Simulation summary

When LaLuO3 (P-6m2, no. 187) is calculated with HSE03, the calculated band gap is 2.9 eV. When LaLuO3 (perovskite, Pnma) is measured, the optical gap is 5.6 eV.
When AlNbO4 (C2/c, no. 15) is calculated with LDA, the electron effective mass is 3.50 m_e.